Calculated properties

According to r2SCAN+rVV10, NaBiSe₂ [No. 227] has a static relative permittivity ε_r screening a point charge of 45.1.
According to DFT (r2SCAN), TiV₄O₁₂ [No. 148] has a static relative permittivity ε_r screening a point charge of 25.5.
At the r2SCAN+rVV10 level, Zn₂Al₃Sb₃Te₂ [No. 36] shows a static relative permittivity ε_r screening a point charge of 10.9.
At the r2SCAN+rVV10 level, MgGa₂SiAs₄ [No. 121] shows a static relative permittivity ε_r screening a point charge of 12.3.
At the DFT (PBEsol) level, Lu₂O₂Te [No. 59] shows a static relative permittivity ε_r screening a point charge of 16.6.
At the r2SCAN+rVV10 level, CdAl₂SiSb₄ [No. 121] shows a static relative permittivity ε_r screening a point charge of 13.3.
At the r2SCAN+rVV10 level, LiBiS2 [Fd-3m] shows a static relative permittivity ε_r screening a point charge of 87.0.
At the DFT (r2SCAN) level, LiAlC [No. 62] shows a static relative permittivity ε_r screening a point charge of 12.4.
According to DFT (r2SCAN), ordered LiMg₀.₅Zn₀.₅P [No. 122] has a static relative permittivity ε_r screening a point charge of 13.0.